Compound, Space group, Case, Functional, Remark, Result
the aqueous cleavage of the Si-N bond of SiF3-N(SiH3)2 (a cluster model of silicon nitride) by water (helped by H3PO4), -, "3 further explicit waters, etchant at 1 mol/L, associative path", ωB97M-V/SMD//B3LYP-D4, this method missed its lab check; a lower path may exist; ωB97M-V's Si-N barriers are far below those from measured etch rates, "largest free energy barrier at 25 °C measured from the reactants or any preceding minimum 40.0 kJ/mol; log10 of the reaction rate per bond in 1/s from the Eyring equation at 25 °C with 1 M etchant 5.8; log10 of the bimolecular Eyring rate constant per bond (L mol⁻¹ s⁻¹, 25 °C, dilute limit) 5.8"
a shorted capacitor of polar (Pca21) Hf0.5Zr0.5O2 (111) between Mo-ended MoN(0001) electrodes, -, "6 cation planes thick, ordered alloy, NiAs-type MoN strained to fit the film, abrupt single-domain model, polarization counted from cubic fluorite", r2SCAN+rVV10, the same calculation in HSE06 missed its lab check; the electrode is strained by up to 5.4%, electron Schottky barrier height with polarization pointing away from the interface 1.42 eV; electron barrier height for polarization directed toward the interface 1.15 eV; Φp (P pointing away from the interface) 3.17 eV; hole injection barrier at the electrode to which the polarization points 3.43 eV
SiHCl⁺ + Br + 2e⁻ channel in electron ionization of gaseous SiHClBr, -, -, PBE0-D3(BJ)//ωB97X-D3(BJ), not checked against measurements, 0 K thermochemical threshold energy 11.86 eV
β-Ga2O3, C2/m, "V_{O}–Sn_{Ga} center, charge +1, on the O site with 3 Ga at 1.84 to 1.94 Å and the Ga site with 4 O at 1.84 to 1.87 Å, atom: O with 2 Ga at 1.84 to 1.94 Å and 1 Sn at 2.05 Å, 2.0 Å from the defect", r2SCAN meta-GGA, -, ground-state Bader charge of O -1.29 e; Bader charge difference Δq of O (defective minus pristine crystal) 0.01 e
reaction TiH(N(CH3)2)2Cl* + H* → Ti(N(CH3)2)2Cl* + H2* on Al-terminated Al3Ti(110), -, -, rev-vdW-DF2, "the saddle is only one stage's, and another may be higher; DFT didn't follow the whole path", Ti-H bond length in the transition state (breaking bond) 1.83 Å; forming H–H bond length in the transition state 1.13 Å; magnitude of the TS imaginary frequency with the slab atoms held fixed 772 cm-1; Bader charge on the adsorbate in the transition state (net) -1.58 e; zero-point vibrational energy correction to the forward reaction barrier -0.03 eV
gaseous TaEt, -, name: ethyltantalum, binary-encounter-Bethe (BEB) theory on Hartree-Fock orbitals with an ωB97M-V threshold, not checked against measurements; Hartree-Fock's electronic state may differ from DFT's, total electron-impact ionization cross section at the peak 11.8 Å²; electron energy at the ionization cross section maximum 62 eV
CH3N(CH2)CH2(ads) → CH3N(CH)CH2(ads) + H(ads) on RhAl(110) with mixed Al/Rh termination, -, -, optB88-vdW//rev-vdW-DF2, not checked against measurements, "surface reaction energy ΔE, each adsorbate in its own cell 0.15 eV"
wurtzite Zn0.67Mg0.33O doped with 8.33% Be on the cation sites, -, "stress-free, one quasi-random Zn28Mg16Be4O48 cell", DFT-LDA, the same calculation in r2SCAN+rVV10 missed its lab check, "ε∞,⊥ 3.87; out-of-plane optical dielectric constant (parallel to c) 3.94"
"near-interface Si dangling bond backed by three C, SiO2 on 4H-SiC(11-20)", -, "0.8 Å into the 4H-SiC from interface 2, total charge 0, reaction: Si-H → bare Si + H in a nearby bond", HSE06 hybrid DFT, one path at one site in one model; the bonds that change differ from those named; an end point may not be fully relaxed; the path dips below its end; this method missed its lab check, reaction energy 2.85 eV
gas-phase dissociative ionization e⁻ + YCl2(SMe) → YCl2 + SMe⁺ + 2 e⁻, -, -, CCSD(T)//ωB97X-D3(BJ), not checked against measurements, 0 K thermochemical threshold energy 12.99 eV
NiAl(110) (clean surface), -, "F atom (bonded to 2 Al of the surface) of reacted SF6 (split into F3S (on Ni) and 3 × F (on Al)), coverage 1.08 per nm²", r2SCAN ΔSCF on r2SCAN+rVV10 geometries, "its lab check passed, but had no case like this; other products may be lower", "F 1s binding energy (referenced to the Fermi level, calibrated to one measured line) 684.83 eV"
AlN, -, "Re_{Al} center, charge 0", r2SCAN meta-GGA, -, average Bader charge of 3 N atoms 2.0 Å from the defect center -2.09 e; Bader atomic charge at a single N site (distance to defect centre: 2.2 Å) -2.15 e; Bader atomic charge at a single N site (distance to defect centre: 2.6 Å) -2.36 e; average Bader charge of 3 Al atoms 2.8 Å from the defect center 2.40 e; average Bader charge of 6 Al atoms 3.2 Å from the defect center 2.40 e; Bader atomic charge at a single Al site (distance to defect centre: 3.4 Å) 2.40 e
gas-phase reaction GeCl3(O2CH) → GeHCl3 + CO2, -, -, PBE0-D3(BJ), not checked against measurements, "ΔH‡ (298 K), one step 187.4 kJ/mol; ΔS‡ (298 K, 1 bar), one step -5 J/(mol K)"
Ru2Al3, I4/mmm, "ruthenium atoms randomly occupying aluminum lattice sites, 12.0 per 100 lattice sites, or 20% of the Al sites", r2SCAN on PBEsol geometries, "run without spin, though such a defect may be magnetic; a cell changed shape, which a film might not allow", Fermi-level DOS per atom 0.57 states/(eV atom)
theta-Al2O3, -, "V_{O}-mediated F_{O} diffusion, path: the lowest for long-range travel along one line, charge +1", DFT (PBEsol), not checked against measurements, "migration energy ΔEm 3.32 eV; migration volume ΔVm = ∂Em/∂P 3.4 Å³; slope of migration energy vs. tensile biaxial strain in the (001) plane -64 meV/%; change in migration barrier per unit tensile strain, uniaxial stress along [100] 41 meV/%"
NiSi, Pnma, "free-standing (001) slab, 0.84 nm thick,, 12 atomic layers, both faces Si-terminated and cut 0.59 Å above the next Ni layer, 300 K, current along [010]", r2SCAN meta-GGA, not checked against measurements; a slightly lower magnetic state may exist, conductance per unit width in the ballistic limit (Fermi energy shifted by -0.2 eV) 6.18 G₀/nm; conductance per unit width in the ballistic limit (Fermi energy shifted by -0.1 eV) 6.41 G₀/nm; conductance per unit width in the ballistic limit (Fermi energy shifted by +0.1 eV) 7.33 G₀/nm; conductance per unit width in the ballistic limit (Fermi energy shifted by +0.2 eV) 6.77 G₀/nm
clean surface of amorphous InGaZnO4, -, "etch step *GaCl2 + *O + HCl(g) → *GaCl2-Cl + *O-H (HCl splitting its H-Cl bond; once the site has reacted with 2 HCl), 1.16 nm² cell", RPBE//r2SCAN+rVV10, not checked against measurements; one patch of a glass that a learned potential made, E_ads before reaction (negative = bound) -0.32 eV
La/Sb co-substituted anatase TiO2 with 1 La and 1 Sb on the Ti sublattice per 8 f.u., -, "lowest arrangement found, stress-free, space group P1, the ideal anatase cell's axes a ≤ b, single domain at 0 K and fixed strain", DFT-LDA, "the same calculation in r2SCAN+rVV10 missed its lab check; the cell is polar, so this may be a frozen ferroelectric's response", lowest principal static k-value 19.1; intermediate principal static relative permittivity 30.1; maximum principal static relative permittivity 69.8
the aqueous reaction CH3C(O)OOH + Si(OH)3(CH3) → CH3COOH + Si(OH)3(OCH3), -, "undissociated molecules at 1 mol/L in pure water, no explicit solvent", r2SCAN-D4/SMD//B3LYP-D4, checked against only a few measurements, free-energy change ΔG from reactants to products at 25 °C -316.9 kJ/mol
non-crystalline In–Ga–Zn oxide with [In]:[Ga]:[Zn] = 1:2:1, -, "In atom (with a share of the trapped electrons; neighbours O at 2.12, 2.17, 2.26 and 2.28 Å; nearest metal Ga at 2.64 Å; 1.74 Å from the defect) at an O vacancy (charge 0; the missing O was bonded to 1 In and 2 Ga; nearest metals Ga at 1.4 Å, In at 1.7 Å, Ga at 2.9 Å, Zn at 3.3 Å and Ga at 3.4 Å)", LAK ΔSCF on r2SCAN geometries, not checked against measurements; a learned potential made the glass, "In 3d chemical shift in binding energy, referenced to the average of all In sites in the defect-free film -0.56 eV"
electron-impact ion-pair formation from gas-phase GeBr3I giving GeBr3⁺ and I⁻, -, -, B2GP-PLYP-D3(BJ)//ωB97X-D3(BJ), not checked against measurements, 0 K thermochemical threshold energy 7.60 eV
the reaction MoO(OH)Cl2* + H* → MoOCl2* + H2O* on Si-terminated Mo3Si(110), -, -, harmonic transition-state theory on optB88-vdW//rev-vdW-DF2, "the same calculation in rev-vdW-DF2 missed its lab check on barriers; a lower path, on which other bonds change too, may exist; only an estimate, as no saddle converged", "lg(kf/s⁻¹) at 200 °C, site-normalised, unit coverages -3.3; lg(kf/s⁻¹) at 300 °C, site-normalised, unit coverages -0.3; lg(kf/s⁻¹) at 400 °C, site-normalised, unit coverages 1.8; log10 of the backward rate constant in site⁻¹ s⁻¹ at 300 °C and unit coverages 1.6"
reaction Ru(CH3)Cp(CO)2* + H* → Ru(CH3)(CO)2* + CpH* on Ru(0001), -, -, r2SCAN+rVV10//rev-vdW-DF2, this method puts whole depositions too far uphill, "surface reaction energy ΔE, each adsorbate in its own cell -0.33 eV"
CH2C(O)CHCHCHC* → CH2C(O)CCHCHC* + H* on Rh(211), -, -, harmonic transition-state theory on r2SCAN+rVV10//rev-vdW-DF2, the same calculation in rev-vdW-DF2 missed its lab check on barriers; the slab's lower magnetic state isn't used, log10 k_fwd (s⁻¹) at 200 °C 5.4; log10 k_fwd (s⁻¹) at 300 °C 6.8; log10 k_fwd (s⁻¹) at 400 °C 7.8; log10 of the backward rate constant in site⁻¹ s⁻¹ at 300 °C and unit coverages 3.1